{"formula": "crystalline W3ZrN4 on amorphous HfO2 with 4.5 O/nm² between them", "xc": "r2SCAN meta-GGA", "remark": "a learned potential made the glass", "work function Φ of the detached electrode [eV]": 5.537}
{"formula": "bilayer of BaSb2F12", "xc": "r2SCAN+rVV10", "interfacial work of separation [J m-2]": 0.277, "shear stiffness [GPa/nm]": 26.0, "spacing between the closest atomic planes of the two layers [Å]": 0.731}
{"formula": "Be on top of O-terminated diamond(111)", "xc": "r2SCAN with HSE06 band edges", "remark": "this method failed its lab check", "barrier height ΦBn [eV]": 0.55, "barrier height ΦBp [eV]": 4.75}
{"formula": "InAs–AlAsSb (18.75% Sb) heterointerface on InP(001)", "xc": "HSE06 + spin-orbit coupling", "ΔEc (AlAs0.8125Sb0.1875 relative to InAs) [eV]": 0.831, "ΔEv (InAs relative to AlAs0.8125Sb0.1875) [eV]": 0.342, "calculated bandgap of InAs [eV]": 0.319, "calculated bandgap of AlAs0.8125Sb0.1875 [eV]": 1.491}
{"formula": "Er2Pt on top of AlN(000-1)", "xc": "r2SCAN with HSE06 band edges", "remark": "this method failed its lab check; 4f levels left out", "barrier height ΦBn [eV]": 1.99, "barrier height ΦBp [eV]": 3.61}
{"formula": "a-Hf0.9Dy0.1O1.95 on InP", "xc": "r2SCAN meta-GGA", "remark": "a learned potential made the glass; this method failed its lab check", "insulator density [g/cm³]": 8.918, "high-frequency dielectric constant of the insulator": 4.098}
{"formula": "bcc Cr(110) on trigonal B2O3(01-11)", "xc": "r2SCAN+rVV10 with HSE06 band edges", "remark": "this method failed a lab check: a barrier's change between two metals on one substrate", "barrier height ΦBn [eV]": 3.02, "barrier height ΦBp [eV]": 5.49}
{"formula": "InGaAs (6.25% In)–ZnMgSe (68.75% Zn) heterointerface on GaAs(110)", "xc": "HSE06 + spin-orbit coupling", "ΔEv (In0.0625Ga0.9375As relative to Zn0.6875Mg0.3125Se) [eV]": 1.211, "calculated bandgap of In0.0625Ga0.9375As [eV]": 1.203, "calculated bandgap of Zn0.6875Mg0.3125Se [eV]": 2.597}
{"formula": "AgMg(110) bonded to CaMoO4(112) (scheelite structure)", "xc": "r2SCAN+rVV10 with HSE06 band edges", "barrier height ΦBn [eV]": 0.46}
{"formula": "β-Al0.25In0.25Ga1.5O3–β-(Al0.625Ga0.375)2O3 heterointerface on β-Al0.25Ga1.75O3(010)", "xc": "a dielectric-dependent hybrid + spin-orbit coupling", "ΔEc (β-(Al0.625Ga0.375)2O3 relative to β-Al0.25In0.25Ga1.5O3) [eV]": 1.338, "calculated bandgap of β-Al0.25In0.25Ga1.5O3 [eV]": 5.039, "calculated bandgap of β-(Al0.625Ga0.375)2O3 [eV]": 6.448}
{"formula": "tetragonal RuIn3(001) grown on cubic ScN(100)", "xc": "r2SCAN+rVV10", "separation work [J m-2]": 0.98, "minimum distance across the interface d_min [Å]": 2.25, "dipole-induced potential shift at the interface [eV]": 0.78}
{"formula": "monolayer GaSe stacked on monolayer WSeTe", "xc": "r2SCAN+rVV10", "interface binding energy [meV/Å²]": 14.69, "interlayer separation [Å]": 3.713, "interface dipole (ID) [eV]": 0.054}